{"compound": "the reaction AlH(CH3)2* + CuI* → AlH(CH3)2I* + Cu* on Al-terminated θ-CuAl2(001)", "method": "optB88-vdW//rev-vdW-DF2", "remark": "the same calculation in rev-vdW-DF2 missed its lab check; the surface itself rearranges", "barrier height from the separately adsorbed reactants [eV]": 0.59}
{"compound": "aqueous reaction HF + H10OSi5 (SMILES O[SiH]1[SiH2][SiH2][SiH2][SiH2]1) → SiHF(OH)(SiH2SiH2SiH2SiH3)", "system": "pure water as a continuum only, non-dissociated solutes at 1 mol/L", "method": "PBE0-D3(BJ)/SMD//B3LYP-D4", "remark": "checked against only a few measurements; the continuum hydrates HF too weakly", "ΔG_rxn at 25 °C [kJ/mol]": -101.9}
{"compound": "the reaction AlH2(Cp)* → AlH(Cp)* + H* on Al/Ir-terminated IrAl(110)", "method": "harmonic transition-state theory on RPBE//rev-vdW-DF2", "remark": "the saddle has no imaginary mode on a rigid slab", "log10 of the reverse reaction rate per site in s⁻¹ at unit coverages and 300 °C": 10.7, "log10 of the fraction of gas-phase collisions with the surface that lead to reaction at 300 °C": 0.0}
{"compound": "Cu2O(100) with a bridging OH density of 5.6 nm⁻², as a model of the native oxide on Cu", "system": "reaction Ru(EtCp)2 → C14H17Ru* + H* (by C-H scission, and then H2O leaves to the gas, taking the surface's OH with it; Ru(EtCp)2 = bis(ethylcyclopentadienyl)ruthenium), supercell area 1.43 nm², p_gas = 10 Pa", "method": "transition-state theory on optB88-vdW//r²SCAN+rVV10", "remark": "not checked against measurements", "Ea for desorption of the gaseous product (Arrhenius, 250 °C) [eV]": 0.40, "decadic logarithm of the rate constant for release of the gaseous product from the surface in s⁻¹ at 250 °C": 12.6}
{"compound": "an O vacancy near the interface of amorphous La2O3 on amorphous SiO2", "system": "1.8 Å into the amorphous La2O3 from interface 1, total charge 0, reaction: the O vacancy + H2 → 2 H on its cations", "method": "r²SCAN", "remark": "one path at one site in one model; a lower spin state wasn't relaxed; not checked against measurements", "initial-state energy, EIS, with the lone neutral site and H2 in the gas phase as the energy zero [eV]": 0.03, "transition-state energy relative to the isolated neutral site and gas-phase H2 [eV]": 0.24}
{"compound": "an As dangling bond (backed by one As, one Ga and one In) near the interface of Al2O3 on As-terminated In0.5Ga0.5As(001)", "system": "1.3 Å into the In0.5Ga0.5As from interface 1, the upper As-terminated (001) face of In0.5Ga0.5As against Al2O3, total charge 0, reaction: As-H + HF → As-F + H2", "method": "HISS", "remark": "one path at one site in one model; an end point may not be fully relaxed; more than one step, with one saddle converged; the path dips below its start; not checked against measurements", "forward energy barrier [eV]": 1.62}
{"compound": "a-In–Ga–Zn–O with cation ratio In:Ga:Zn = 1:3:2", "system": "Zn atom (neighbours O at 1.89, 1.90 and 1.94 Å; nearest metal Zn at 2.94 Å; 1.88 Å from the defect) at an O vacancy (charge +1; the missing O was bonded to 1 In, 1 Ga and 2 Zn; nearest metals Ga at 1.6 Å, Zn at 1.9 Å, Zn at 2.3 Å, In at 2.7 Å and Ga at 3.5 Å)", "method": "LAK on r²SCAN geometries", "remark": "a learned potential made the glass; this form is never the stable one in HSE06", "s-projected atomic spin population (PAW sphere) [electrons]": 0.003, "l = 1 projected spin population in the atom's PAW augmentation sphere [electrons]": 0.019, "d-projected spin population within the atomic PAW sphere [electrons]": 0.021}
{"compound": "Be", "space_group": "P6_3/mmc, no. 194", "system": "I1 stacking fault on (0001)", "method": "LDA on r²SCAN geometries", "remark": "not checked against measurements", "fault energy per unit area [mJ/m²]": 230}
{"compound": "silicon dangling bond backed by two Si and one O near the interface of SiO2 on Si0.75Ge0.25(001) biaxially strained to Si", "system": "0.7 Å into the Si0.75Ge0.25 from interface 2, total charge +1, reaction: Si-H → bare Si + H in a nearby bond", "method": "r²SCAN", "remark": "one path at one site in one model; the same calculation in HSE06 missed its lab check", "energy of the transition state relative to the neutral passivated site alone and a hole at the valence edge of Si0.75Ge0.25 [eV]": 2.66, "energy of the final state relative to the neutral passivated site alone and a hole at the valence edge of Si0.75Ge0.25 [eV]": 1.95}
{"compound": "clean (111) surface of rhodium", "system": "C atom (in CH3; bonded to 3 H, and to 2 Rh of the surface) of reacted GaMe3 (split into CH3Ga (on Rh) and 2 × CH3 (on Rh)), adsorbed at an areal density of 1.01/nm²", "method": "RPBE ΔSCF on r²SCAN+rVV10 geometries", "remark": "its lab check passed, but had no case like this; other products may be lower", "C 1s core-level binding energy (CLBE, Fermi-level reference, aligned to one measured peak) [eV]": 283.85}
{"compound": "gas-phase electron-impact dissociative ionization e + MoF5 → MoF4⁺ + F + 2e", "method": "PBE0-D3(BJ)//ωB97X-D3(BJ)", "remark": "not checked against measurements", "thermochemical onset at 0 K [eV]": 13.41}
{"compound": "InF3(01-12) surface", "system": "reaction InCl* + F* + SiCl4(g) → InCl2* + SiFCl3(g) at a top In atom (originally bonded to 6 F), 1.17 nm² slab cell", "method": "RPBE//r²SCAN+rVV10", "remark": "not checked against measurements; a state may be metastable", "energy change on ligand uptake [eV]": -0.28}
{"compound": "extra H atom at an interstitial site near the amorphous Hf0.5Zr0.5O2/amorphous SiO2 interface", "system": "z = 0.1 Å into a-Hf0.5Zr0.5O2 (z = 0 at interface 1), nearest bonded atoms 1 O at q = +1 and 1 Hf at q = -1, εF = ε_VBM of a-Hf0.5Zr0.5O2, μ set by molecular H2", "method": "HISS", "remark": "one site in one model; includes a wider rearrangement of the stack; not converged with the cell's size; not checked against measurements", "defect formation energy E_f for q = -1 [eV]": 4.72}
{"compound": "the Σ3 (22-1)/(001)[1-10] asymmetric tilt grain boundary in fcc Ag", "method": "r²SCAN", "largest interstitial site radius, taken to the nearest atomic centre rather than the atom's surface [Å]": 2.18}
{"compound": "gas-phase dissociative ionization e⁻ + SiH3(OMe) → SiH3 + OCH3⁺ (rearranged) + 2 e⁻", "method": "r²SCAN-D4//ωB97X-D3(BJ)", "remark": "not checked against measurements", "thermochemical onset at 0 K [eV]": 11.78}
{"compound": "Σ73 (661)[1-10] symmetric tilt grain boundary in fcc Al", "method": "r²SCAN", "largest interstitial site radius, taken to the nearest atomic centre rather than the atom's surface [Å]": 2.22}
{"compound": "(101) surface of α-cristobalite SiO2 with 4.9 fluorine atoms per square nanometer", "system": "etch step (*O)3SiF + CF4(g) → (*O)2SiF2 + *OCF3 (CF4 breaking the Si-O back bond), A_cell = 1.63 nm²", "method": "RPBE//r²SCAN+rVV10", "remark": "r2SCAN+rVV10 missed its lab check on barriers", "activation energy Ea with respect to the adsorbed reactant state [eV]": 3.56, "ETS (relative to separated reactants) [eV]": 3.72, "ΔE‡_rev [eV]": 2.24, "effective activation energy Ea,eff (greatest rise from any state to any later state) [eV]": 3.72}
{"compound": "W", "space_group": "Im-3m, no. 229", "system": "fully relaxed (110)[001] shear deformation", "method": "GGA-PBEsol", "shear force per unit deformed area at 21% shear strain [GPa]": 25.2, "shear force per unit deformed area at 24.5% shear strain [GPa]": 27.6, "shear force per unit deformed area at 28% shear strain [GPa]": 28.9, "shear force per unit deformed area at 31.5% shear strain [GPa]": 29.5, "shear force per unit deformed area at 35% shear strain [GPa]": 28.9, "shear force per unit deformed area at 38.5% shear strain [GPa]": 26.6}
{"compound": "single gas-phase pair of neutral Kr atoms", "system": "state: lowest found, energy reference: free atoms", "method": "scalar-relativistic PBE0", "remark": "the same calculation in r2SCAN missed its lab check on noble gases' repulsion below 80 eV", "interaction energy at a separation of 3.5 Å [eV]": 0.044, "interaction energy at a separation of 3.75 Å [eV]": 0.011}
{"compound": "AlN(0001) surface terminated by NH2 on three quarters of the top Al and by NH3 on the remaining quarter", "system": "reaction N-H* + MoO2Cl2 → N-MoOCl2(OH)*, in-plane cell area 1.00 nm²", "method": "optB88-vdW//r²SCAN+rVV10", "remark": "r2SCAN+rVV10 missed its lab check on barriers; a higher saddle may lie on the way; other bonds change too; the polar slab has an unscreened field", "apparent activation energy relative to the separated reactants [eV]": -0.35}
{"compound": "TiSi2", "space_group": "Fddd, no. 70", "system": "P bound to the Ti vacancy, P coordinated by 7 Si and 4 Ti, one Si atom displaced from its own site onto the Ti sublattice", "method": "r²SCAN+rVV10 on rescaled r²SCAN geometries", "remark": "not checked against measurements; a lower, broken-up form of the interstitial isn't counted", "binding energy of interstitial phosphorus to the vacancy excluding ZPE (positive for attraction) [eV]": 2.23, "P–vacancy binding energy (relative to interstitial P, positive for attraction, with r2SCAN ZPE correction) [eV]": 2.24}
{"compound": "Y-doped layered hexagonal AlN (16.7% of cation sites, layers held flat)", "system": "wz (0001) in-plane lattice, ε∥ = -1%, 1 SQS, Al40Y8N48", "method": "r²SCAN+rVV10", "mean Bader charge on Al atoms [e]": 2.51, "mean Bader charge on Y atoms [e]": 1.95, "mean Bader charge on N atoms [e]": -2.42}
{"compound": "breaking of the Si–C bond in Si(OH)3-CH2CH2SiH3 (model cluster for SiC or SiCO) by aqueous HF", "system": "plus 3 explicit H2O, etchant conc. 1 M, proceeding associatively", "method": "ωB97M-V/SMD//B3LYP-D4", "remark": "this method missed its lab check; the change with temperature is unreliable", "free energy of activation ΔG_act (80 °C, max. rise from reactants or any prior minimum) [kJ/mol]": 173.7, "log10 of the reaction rate per bond in 1/s from the Eyring equation at 80 °C with 1 M etchant": -12.8}
{"compound": "cyclo-CCH(O)CHCHCH adsorbed on Ru(10-15)", "method": "r²SCAN+rVV10//rev-vdW-DF2", "remark": "the same calculation in rev-vdW-DF2 missed its lab check", "formation energy relative to H2O(g), CH4(g) and H2(g) [eV]": 5.00}